Formula	Symmetry	Case	Theory	Remark	Result
Ca3Sc2O6	R-3c	-	HSE	-	magnetic moment 0.00 μB/atom
ZrCo3Ge3	C2/m	-	r²SCAN	-	density 8.49 g/cm³; energy above competing phases 80 meV/atom; cohesive energy 4.78 eV/atom; states at Fermi level 0.48 per eV per atom
NdMn2Si2(001) surface	I4/mmm	-	r²SCAN	-	work function 2.49 eV
Hf2Mn3Al	P63/mmc	non-spin-polarized	r²SCAN	-	formation energy -0.13 eV/atom
LuScMn2Si2	P21/c	-	r²SCAN	-	magnetic moment 0.00 μB/atom
La3Co4Ni11	Cmmm	-	PBEsol+DMFT at 600 K with a fixed double counting, paramagnetic	-	paramagnet's gap by DMFT 0.0 eV; mass enhancement by DMFT 2.06; electronic heat capacity coefficient γ by DMFT, per formula unit 185.6 mJ/(mol K²); largest instantaneous local moment along one axis by DMFT 1.62 μB; paramagnet's largest lasting local moment along one axis by DMFT 0.89 μB
FeGeS2	Pnma	-	r²SCAN+rVV10	-	largest atomic moment 3.12 μB; magnetisation 0.00 T; lead of parallel spins over the best other order -128.7 meV per magnetic atom
CsBiSe2	C2/c	light: 520, lifetime: 1, gap: HSE06, bands: semilocal	HSE06, with r²SCAN's spin-orbit correction	-	calculated band gap in the cell 1.92 eV
YCrO3	Pnma	-	r²SCAN+U	-	largest altermagnetic splitting 0.11 eV; mean altermagnetic splitting 0.020 eV; lead of the best altermagnetic order over the best other 3.1 meV per magnetic atom
CsBaSi2NH6F22	P1	-	r²SCAN	-	magnetic moment 0.00 μB/atom
AgFeBr4	P-42c	-	a study of an altermagnet's splitting in HSE06 (with r²SCAN+U+rVV10's k-mesh correction)	from a coarse k-mesh	mean altermagnetic splitting in HSE06 0.054 eV
Ir2OsO6	Pbcn	-	r²SCAN	-	volume 10.6 Å³/atom
HfMnZn2	R-3m	-	r²SCAN	-	density 9.62 g/cm³; energy above competing phases -2 meV/atom; cohesive energy 3.36 eV/atom; states at Fermi level 0.46 per eV per atom
Mg3Mn2N4	P1	-	r²SCAN	-	volume 10.4 Å³/atom
Hf2Ni9Ge(113) surface	P4/mmm	non-spin-polarized	GGA-PBEsol	-	work function 4.79 eV
NbMnBe2	R-3m	-	GGA-PBEsol	-	density 6.17 g/cm³; states at Fermi level 0.56 per eV per atom
Bi2Po2Te	R-3m	-	r²SCAN+rVV10	-	volume 36.1 Å³/atom
BaHgSnTe4	Fdd2	-	r²SCAN+rVV10	-	formation energy -0.75 eV/atom
CaAgF4	I4/mcm	-	HSE	-	formation energy -2.64 eV/atom
Tm2FeC4	Ibam	-	r²SCAN	-	volume 12.3 Å³/atom
KCaGd3Y2O5Cl6	P31m	-	r²SCAN	-	gain of a spin spiral over the lowest collinear order 0.0 meV per magnetic atom; twist of the spin spiral 0 ° per nm; angle from collinear of the spiral's nearest spins that turn 0.00 °
Ni5Zn	P-62m	-	r²SCAN	-	density 9.15 g/cm³; energy above competing phases 52 meV/atom; cohesive energy 4.16 eV/atom; states at Fermi level 1.34 per eV per atom
Be4MnO5	Cmc21	-	r²SCAN+U	-	density 3.64 g/cm³; energy above competing phases 67 meV/atom
Rb5ZnGeBr3	P-4m2	-	r²SCAN	-	density 3.21 g/cm³; energy above competing phases 120 meV/atom; cohesive energy 2.45 eV/atom
Ge2TaO6	R-3	-	r²SCAN	-	formation energy -2.18 eV/atom
Ta2MoN5	Pnn2	-	r²SCAN	-	magnetic moment 0.00 μB/atom
K2Mg2Al2(OH)F11	P212121	-	r²SCAN	-	shear modulus 36 GPa; Young's modulus 85 GPa
AlRuO3	P21/c	-	r²SCAN	-	largest atomic moment 0.87 μB; magnetisation 0.00 T; size of the spin polarisation at Fermi level 0.00 %
MnAlOsO6	P-421m	-	a study of an altermagnet's splitting in HSE06 (with r²SCAN's k-mesh correction)	from a coarse k-mesh	mean altermagnetic splitting in HSE06 0.058 eV
MnFe6In4SnO18	P312	-	r²SCAN+U	-	magnetisation with spins free to turn 0.13 T; net moment per magnetic atom with spins free to turn 0.56 μB
Co2TiSi	Fm-3m	double counting: fixed, bands: r2scan, kelvin: 600	r²SCAN+DMFT at 600 K with a fixed double counting, paramagnetic	-	paramagnet's gap by DMFT 0.0 eV
BaY2SnSe6	P21/m	-	r²SCAN	-	density 5.35 g/cm³; energy above competing phases 78 meV/atom; cohesive energy 4.54 eV/atom